Computed values

formula & space group & method & V/N [Å^3/atom] \\
\hline
HfPd$_2$Cu & I4/mmm & PBEsol & 15.0 \\
ordered CdS$_{0.75}$Se$_{0.25}$ & Pmm2 & PET-MAD-S 1.6 (machine-learned potential) & 26.2 \\